Computed values

The recoil ejection of S from the surface of initially bare Mo(110), then modified (added S: 14.3 per nm²) (kick along the outward normal to the S atom, which has 1 S-Mo bond to the surface and is outermost, 0.84 nm² cell at 0 K, one trajectory after a recoil of 6.231 eV) was studied in r²SCAN molecular dynamics, where its magnetic moment within the S's atomic spheres (at 8.89 fs) equals 0.00 μB, its magnetic moment within the S's atomic spheres (at 19.31 fs) equals 0.60 μB, its magnetic moment within the S's atomic spheres (at 31.59 fs) equals 0.74 μB, its magnetic moment within the S's atomic spheres (at 45.98 fs) equals 0.84 μB, its magnetic moment within the S's atomic spheres (at 65.74 fs) equals 0.91 μB and its magnetic moment within the S's atomic spheres (at 92.46 fs) equals 0.96 μB.